Simulation summary

When a surface S atom (bonded to 2 H; donating an H bond to S; 1.6 Å above the adsorbate-free surface's top heavy atom) beside reacted aniline (bonded to the surface, from which H2S came loose) on zinc-blende ZnS(110), with one H2S for each top Zn, a third of them split into SH and H (coverage 0.82 per nm²) is calculated with r²SCAN+rVV10 (remark: the surface is metastable, as it has a lower form; other products may be lower), the smallest bond length d(S–H) is 1.34 Å, the longest S-H bond distance is 1.35 Å and the donated H-bond length (H···S) is 2.61 Å.